Q: What does rev-vdW-DF2 give for an ordered monolayer of the thiol C7H8S (R-SH → RS* + ½ H2, R = benzyl) on bare Rh(111) (3.22 molecules per nm², 1 per cell) (remark: this kind of calculation missed its lab check)?
A: The monolayer height, measured from the uncoated surface's highest atom to the molecules' highest atom with H omitted is 5.9 Å.

Q: What does rev-vdW-DF2 give for an ordered monolayer of the thiol C11H22S (R-SH → RS* + H*, R = undec-10-enyl, H* on a surface anion) on clean (10-10) facet of AlN (areal density 2.59 nm⁻², 2-molecule supercell) (remark: this kind of calculation missed its lab check)?
A: The monolayer height, measured from the uncoated surface's highest atom to the molecules' highest atom with H omitted is 8.4 Å.

Q: What does rev-vdW-DF2 give for an ordered monolayer of the carboxylic acid C9H18O2 (R-COOH → RCOO* + H*, R = octyl, H* on a surface anion) on bare tetragonal SrTiO3(001), TiO2-ended (areal density 4.95 nm⁻², 3-molecule supercell) (remark: this kind of calculation missed its lab check)?
A: The monolayer height, measured from the uncoated surface's highest atom to the molecules' highest atom with H omitted is 11.3 Å.

Q: What does rev-vdW-DF2 give for an ordered monolayer of the phosphonic acid C8H19O3P (R-PO(OH)2 → RPO3* + H2, R = octyl) on clean (110) facet of NiAl (areal density 4.33 nm⁻², 1-molecule supercell) (remark: this kind of calculation missed its lab check)?
A: The monolayer height, measured from the uncoated surface's highest atom to the molecules' highest atom with H omitted is 10.4 Å.

Task: estimate the rev-vdW-DF2 result for an ordered monolayer of the carboxylic acid C13H23F3O2 (R-COOH → RCOO* + H*, R = 12,12,12-trifluorododecyl, H* on a surface anion) on bare anatase TiO2(101) slab (areal density 2.58 nm⁻², 1-molecule supercell) (remark: this kind of calculation missed its lab check).
Answer: monolayer height, measured from the uncoated surface's highest atom to the molecules' highest atom with H omitted 10.2 Å

Task: estimate the rev-vdW-DF2 result for an ordered monolayer of the thiol C10H5F17S (R-SH → RS* + ½ H2, R = 1H,1H,2H,2H-perfluorodecyl) on bare WC(0001), ending in W (3.42 molecules per nm², 1 per cell) (remark: this kind of calculation missed its lab check).
Answer: monolayer height, measured from the uncoated surface's highest atom to the molecules' highest atom with H omitted 13.5 Å

Task: estimate the rev-vdW-DF2 result for an ordered monolayer of the phosphonic acid C6H7O3P (R-PO(OH)2 → RPO3H* + ½ H2, R = phenyl) on bare θ-TaN(0001), ending in Ta (4.48 molecules per nm², 2 per cell) (remark: this kind of calculation missed its lab check; a packing with broken molecules is lower, so the layer may not last).
Answer: monolayer height, measured from the uncoated surface's highest atom to the molecules' highest atom with H omitted 7.3 Å

Task: estimate the rev-vdW-DF2 result for an ordered monolayer of the amine C18H39N (R-NH2 → RNH2*, R = octadecyl) on clean Al(111) (areal density 3.63 nm⁻², 1-molecule supercell) (remark: this kind of calculation missed its lab check).
Answer: monolayer height, measured from the uncoated surface's highest atom to the molecules' highest atom with H omitted 17.3 Å